## ordered Mg₀.₂₅Zn₀.₇₅O (Pmm2), (001) biaxial strain, ε_∥ = +1.5%, ε_⊥ = 0
SCAN results
energy relative to the unstrained cell: 5.459 meV/atom
mean in-plane stress, positive in tension: 4.797 GPa

## AgMn₄O₈ (R3̄m), uniaxially strained by +2.4% along [112̄0], zero transverse strain
MACE-MPA-0 (machine-learned potential) results
energy relative to the unstrained cell: 1.930 meV/atom
uniaxial stress, positive in tension: 3.742 GPa